According to DFT (PBEsol), TiMn2Pt (P4/mmm) has a D(E) averaged from about 0.4 eV below to about 0.4 eV above EF of 1.187 states/eV per atom and a largest on-site spin moment of 2.356 μB. At the HISS level, TiNb2Ge6 (C222) shows a D(E) averaged from about 0.4 eV below to about 0.4 eV above EF of 0.238 states/eV per atom. At the DFT (PBEsol) level, a neutral In-on-Mg antisite (site 4 of 4) in Sr2Mg5In3 (P-4m2) (30-atom cell) shows a D(E) averaged from about 0.4 eV below to about 0.4 eV above EF of 0.450 states/eV per atom. According to DFT (PBEsol), a Zn-on-Mg substitution in Ca2Mg3Pd (R-3m) (16.7% Zn) has a D(E) averaged from about 0.4 eV below to about 0.4 eV above EF of 0.619 states/eV per atom.